| compound | case | method | remark | result |
|---|---|---|---|---|
| Cu at the Mo/TiN coincidence phase boundary, (110) plane of Mo against the N-terminated (111) plane of TiN | Γ = 1/0.98 atoms/nm², 14:13 interface supercell, twisted by 0.8°, TiN lattice strained 0.2% and -2.7% | r2SCAN | not checked against measurements; an idealized interface, with no sites tried inside the TiN; the fracture surfaces are metastable | surface segregation energy E_seg^surf relative to substitution in bulk Mo, solute on the Mo fracture surface (negative if bound) -1.50 eV |
| W impurity at the bcc-Mo Σ13(431)[-111] STGB | 1.01 nm² per solute atom | r2SCAN | not checked against measurements | FS segregation energy with the solute in its most stable site on either fracture surface, substitutional site in bulk Mo as zero (negative = bound) 0.01 eV |